First-principles data

PW91 predicts that the (110) surface of HfTiC2 (P4/mmm) (4.5 Å film) has a calculated band gap of 0.00 eV.
PBE gives Sr$_{2}$TiNbO$_{6}$ (#123) an energy of formation of -3.01 eV per atom.
PET-OMAD-S (machine-learned potential) predicts that Ga4PAs2Sb (Cm) has a shear modulus (Hill average) of 35.92 GPa, a Young's modulus (Hill average) of 90.44 GPa, a Poisson's ratio (Hill average) of 0.259, a Vickers hardness (empirical estimate) of 5.425 GPa, a longitudinal speed of sound in a polycrystal of 4.616 km/s and a transverse speed of sound in a polycrystal of 2.634 km/s.
PBE predicts that a neutral vacancy on the Sn sublattice ($\mathrm{V_{Sn}}$) in ordered Sn$_{0.25}$Si$_{0.75}$ (#115) (32-site supercell) has a mean outward shift of the defect site's first shell of neighbours of -0.412 Å and a largest shift of a host atom of 0.635 Å.